DFT results

* Mn2GeSe4 (space group I-42m): r2SCAN+rVV10 nearest neighbours (Ge–Se) 2.37 Å, nearest neighbours (Mn–Se) 2.51 Å
* Ba2SrCaO4 (space group P2/m, no. 10): r2SCAN shifted to the HSE06 gap onset of direct absorption at 1 per μm 3.92 eV, calculated onset above band gap 0.17 eV, onset of direct absorption at 10 per μm 4.73 eV, direct absorption at 589 nm 0.00 per μm, efficiency of an ideal solar cell 0.5 μm thick by direct absorption 0.2 %
* CaAu11Si (space group C2/m, no. 12): r2SCAN resistivity times mean free path along worst axis 18.0 ×10⁻¹⁶ Ω m²
* NbNi12Sn3 (space group P4/mmm, no. 123): r2SCAN reflectance (450 nm) 55 %, reflectance (550 nm) 59 %, reflectance (633 nm) 65 %, reflectance (650 nm) 66 %
* Pd3CuAg (space group P-1, no. 2): r2SCAN plasma frequency 3.49 eV, rms Fermi velocity 2.72 ×10⁵ m/s, resistivity times mean free path 14.6 ×10⁻¹⁶ Ω m², lowest plasma frequency 3.05 eV, highest plasma frequency 3.89 eV, resistivity times mean free path along best axis 13.5 ×10⁻¹⁶ Ω m²
* V7Ga3H2 (space group Cmmm, no. 65): r2SCAN field gradient Vzz (H) -0.58 ×10²¹ V/m², field gradient's asymmetry (H) 0.68, quadrupole coupling size (H) 0.040 MHz, highest NQR line (H) 0.037 MHz
* RbPbPSe4 (space group P21/m, no. 11): r2SCAN+rVV10 field gradient Vzz (P) 0.60 ×10²¹ V/m², field gradient's asymmetry (P) 0.23
* CsGa3(SeO3)2F6 (space group P63mc): r2SCAN electrons per atom (filled shells, Cs 5p) 6.0, band centre from the valence band top (filled shells, Cs 5p) -5.37 eV, electrons per atom (filled shells, Ga 4s) 0.5, band centre from the valence band top (filled shells, Ga 4s) -6.44 eV, electrons per atom (filled shells, Ga 4p) 0.7, band centre from the valence band top (filled shells, Ga 4p) -4.48 eV
* CuIn (space group Cmcm, no. 63): r2SCAN field gradient Vzz (Cu) 3.47 ×10²¹ V/m², field gradient's asymmetry (Cu) 0.15, quadrupole coupling size (Cu) 18.5 MHz, highest NQR line (Cu) 9.26 MHz, field gradient Vzz (In) -5.16 ×10²¹ V/m², field gradient's asymmetry (In) 0.52
* La5Pb3 (space group P63/mcm): r2SCAN bulk modulus 46 GPa
* Y8Mg2In (space group C2/m): r2SCAN states at the Fermi level 0.84 per eV per atom
* Fe3Co (space group Cmme, no. 67): r2SCAN energy of formation -0.04 eV per atom
* Zr6PdSb2 (space group P-62m, no. 189): r2SCAN field gradient Vzz (Pd) 15.3 ×10²¹ V/m², field gradient's asymmetry (Pd) 0.00, quadrupole coupling size (Pd) 245 MHz, highest NQR line (Pd) 73.4 MHz, field gradient Vzz (Sb) 1.99 ×10²¹ V/m², field gradient's asymmetry (Sb) 0.00
* MoSi2-type Hf2Cu (space group I4/mmm): r2SCAN mean Bader basin volume (Hf) 17.8 Å³, mean Bader basin volume (Cu) 18.8 Å³
* C12H14Cl2I4N2Pb (space group P21/c): r2SCAN+rVV10 hole mass (along c) 0.49 m_e, hole mass (along b) 0.53 m_e
* Sr5Ca3Te8 (space group R-3m, no. 166): r2SCAN+rVV10 bulk modulus 38 GPa
* Rb2PbCr2O8 (space group R-3m, no. 166): r2SCAN electrons per atom (filled shells, Rb 4p) 6.0, band centre from the valence band top (filled shells, Rb 4p) -8.44 eV, electrons per atom (filled shells, Pb 6s) 1.9, band centre from the valence band top (filled shells, Pb 6s) -5.21 eV, electrons per atom (filled shells, Pb 6p) 0.7, band centre from the valence band top (filled shells, Pb 6p) -3.18 eV
* MgCu5In2 (space group P4/mmm): r2SCAN wavelength (dip in reflectance) 650 nm, reflectance (dip in reflectance) 39 %
* Na3WO4Cl (space group P4/nmm): r2SCAN electrons per atom (filled shells, W 5d) 3.2, band centre from the valence band top (filled shells, W 5d) -2.98 eV, electrons per atom (filled shells, O 2p) 4.9, band centre from the valence band top (filled shells, O 2p) -1.42 eV, electrons per atom (filled shells, Cl 3p) 5.8, band centre from the valence band top (filled shells, Cl 3p) -0.80 eV
* Y2CoPdAl4 (space group Amm2): r2SCAN reflectance (450 nm) 54 %, reflectance (550 nm) 52 %, reflectance (633 nm) 55 %, reflectance (650 nm) 56 %
* Co3Ni2Ga3 (space group Pm, no. 6): r2SCAN plasma frequency 5.45 eV, rms Fermi velocity 5.45 ×10⁵ m/s, resistivity times mean free path 11.3 ×10⁻¹⁶ Ω m², lowest plasma frequency 5.02 eV, highest plasma frequency 5.77 eV, resistivity times mean free path along best axis 9.79 ×10⁻¹⁶ Ω m²
* C10H8F5O4Re (space group P-1, no. 2): r2SCAN+rVV10 mean Bader charge (Re) 2.85 e, mean Bader charge (H) 0.05 e, mean Bader charge (C) 0.38 e, mean Bader charge (O) -0.92 e, mean Bader charge (F) -0.67 e
* C10H10Br4Cl2N2O2U (space group P-1, no. 2): r2SCAN+rVV10 nearest neighbours (U–Br) 2.81 Å
* C18H9F4N3O4 (space group P-1): r2SCAN+rVV10 volume 10.6 Å³ per atom